First-principles data

compound & symmetry & case & method & remark & result \\
\hline
CaAg6Ge2 & P4/mmm & - & SOGGA & - & N(E) within ~0.2 eV of E$_{F}$ 0.273 states/eV per atom \\
Mg$_{4}$ZrAg$_{5}$ & P4/mmm, No. 123 & (110)-plane biaxial strain: -0.5% & r²SCAN+rVV10 & - & N(E) within ~0.2 eV of E$_{F}$ 0.458 states/eV per atom \\
BaMgCu$_{5}$P$_{2}$ & P4/mmm, No. 123 & - & r2SCAN & doubtful & N(E) within ~0.2 eV of E$_{F}$ 0.222 states/eV per atom \\
tetragonal UFe2P2 & P4/nmm & +1% isotropic strain within the (001) plane & optB86b-vdW & - & N(E) within ~0.2 eV of E$_{F}$ 1.009 states/eV per atom; spin polarization around the Fermi energy 46.14 %; largest atomic spin magnetic moment 0.426 μ_B \\
CoPd$_{2}$ & C2/m, No. 12 & in the ferromagnetic phase & AM05 & - & N(E) within ~0.2 eV of E$_{F}$ 1.027 states/eV per atom; spin polarization around the Fermi energy -72.48 %; largest atomic spin magnetic moment 2.006 μ_B \\
NpPd2Si2 & I4/mmm & +3.6% biaxial strain in the (110) plane, other dimensions held & r2SCAN & not the ground state & N(E) within ~0.2 eV of E$_{F}$ 0.733 states/eV per atom; spin polarization around the Fermi energy 6.77 %; largest atomic spin magnetic moment 3.755 μ_B; strain energy 40.63 meV per atom; direction-averaged in-plane stress σ$_{ip}$ (positive for tension) 9.364 GPa \\
MnTe$_{3}$ & P2$_{1}$/m, No. 11 & - & HSE06 & - & N(E) within ~0.2 eV of E$_{F}$ 0.369 states/eV per atom; spin polarization around the Fermi energy 48.63 %; largest atomic spin magnetic moment 3.825 μ_B \\
eta-AuSn$_{4}$ & Ccce, No. 68 & input structure: Ccce (No. 68) & LDA & - & N(E) within ~0.2 eV of E$_{F}$ 0.450 states/eV per atom \\
InSb & C2/m, No. 12 & - & r²SCAN+D3(BJ) & - & N(E) within ~0.2 eV of E$_{F}$ 0.501 states/eV per atom; mean carrier speed at the Fermi energy 11.91 10⁵ m/s \\
Sc$_{2}$FeAlC & P4/mmm, No. 123 & - & r²SCAN+rVV10 & - & N(E) within ~0.2 eV of E$_{F}$ 0.495 states/eV per atom \\
Hf$_{4}$C$_{2}$AsS & P$\bar{6}$m2, No. 187 & - & revTPSS & - & N(E) within ~0.2 eV of E$_{F}$ 0.319 states/eV per atom \\
MgSnSe$_{2}$ & P4/mmm, No. 123 & with the lattice vectors of MgPbSe$_{2}$ & LDA (VWN) & - & N(E) within ~0.2 eV of E$_{F}$ 0.091 states/eV per atom \\
Ru$_{2}$Cu$_{7}$ & Immm, No. 71 & - & optPBE-vdW & - & N(E) within ~0.2 eV of E$_{F}$ 0.401 states/eV per atom \\
Sc$_{2}$InTe & R3m, No. 160 & - & optB86b-vdW & - & N(E) within ~0.2 eV of E$_{F}$ 0.840 states/eV per atom; mean carrier speed at the Fermi energy 2.533 10⁵ m/s \\
YPt$_{2}$Ni & P4/mmm, No. 123 & - & WC & - & N(E) within ~0.2 eV of E$_{F}$ 0.795 states/eV per atom; mean carrier speed at the Fermi energy 3.127 10⁵ m/s; spin polarization around the Fermi energy -38.45 %; largest atomic spin magnetic moment 0.335 μ_B \\
ordered Mg$_{0.5}$Zn$_{0.5}$Ag & P4/mmm, No. 123 & with the lattice vectors of MgAg$_{2}$Sn & LDA & - & N(E) within ~0.2 eV of E$_{F}$ 0.298 states/eV per atom \\
NiRh$_{2}$Ti$_{3}$ & P$\bar{3}$m1, No. 164 & - & optB88-vdW & - & N(E) within ~0.2 eV of E$_{F}$ 1.252 states/eV per atom \\
Hf$_{4}$VC$_{2}$N$_{3}$ & I4mm, No. 107 & - & OFR2 & - & N(E) within ~0.2 eV of E$_{F}$ 0.419 states/eV per atom \\
Pd$_{2}$NiSi$_{4}$ & R$\bar{3}$m, No. 166 & - & r²SCAN+rVV10 & - & N(E) within ~0.2 eV of E$_{F}$ 0.320 states/eV per atom \\
SrGe$_{2}$P$_{2}$ & R$\bar{3}$m, No. 166 & uniaxial strain ∥ [0001]: +1.5% & r²SCAN+rVV10 & - & N(E) within ~0.2 eV of E$_{F}$ 0.050 states/eV per atom; strain energy 1.028 meV per atom; uniaxial stress σ (positive in tension) 1.091 GPa \\
TiNb2Ga3 & Cmmm & - & r²SCAN+D3(BJ) & - & N(E) within ~0.2 eV of E$_{F}$ 0.400 states/eV per atom \\
Cu$_{3}$AsSe$_{4}$ & Pm, No. 6 & with the lattice vectors of Cu$_{3}$AsS$_{4}$ & HSE06 & - & N(E) within ~0.2 eV of E$_{F}$ 0.328 states/eV per atom \\
Hf3Nb & Cmcm & - & MS-B86bl & doubtful & N(E) within ~0.2 eV of E$_{F}$ 0.990 states/eV per atom \\
Ti$_{6}$PdPt & Pm$\bar{3}$, No. 200 & - & LDA & - & N(E) within ~0.2 eV of E$_{F}$ 1.323 states/eV per atom \\
Y$_{2}$CuGe$_{6}$ & Amm2, No. 38 & uniaxial strain ∥ [010]: +1% & r2SCAN & - & N(E) within ~0.2 eV of E$_{F}$ 0.221 states/eV per atom; strain energy 0.763 meV per atom; uniaxial stress σ (positive in tension) 1.351 GPa \\
Au$_{2}$GaAl$_{2}$ & Cmc2$_{1}$, No. 36 & - & r2SCAN & doubtful & N(E) within ~0.2 eV of E$_{F}$ 0.287 states/eV per atom \\
RaN$_{2}$ & C2/c, No. 15 & (010)-plane biaxial strain: -1.5% & TPSS & - & N(E) within ~0.2 eV of E$_{F}$ 0.572 states/eV per atom \\
NbRh$_{5}$ & Cmmm, No. 65 & (010)-plane biaxial strain: -1.6% & r2SCAN & - & N(E) within ~0.2 eV of E$_{F}$ 0.770 states/eV per atom; strain energy 10.73 meV per atom; direction-averaged in-plane stress σ$_{ip}$ (positive for tension) -7.365 GPa \\
Lu & P6$_{3}$/mmc, No. 194 & uniaxial ε_[11$\bar{2}$0] = +1.5%, ε$_{⊥}$ = 0 & WC & - & N(E) within ~0.2 eV of E$_{F}$ 1.735 states/eV per atom; mean carrier speed at the Fermi energy 2.905 10⁵ m/s \\
CsFeSb & P4/nmm, No. 129 & P = 8 GPa & PBEsol & - & N(E) within ~0.2 eV of E$_{F}$ 1.025 states/eV per atom; largest atomic spin magnetic moment 1.605 μ_B \\
PdIn & Pm$\bar{3}$m, No. 221 & - & HSE06 & - & N(E) within ~0.2 eV of E$_{F}$ 0.264 states/eV per atom; mean carrier speed at the Fermi energy 13.00 10⁵ m/s \\
Mo5Ni2 & C2/m & at 9 GPa & HISS & - & N(E) within ~0.2 eV of E$_{F}$ 0.482 states/eV per atom \\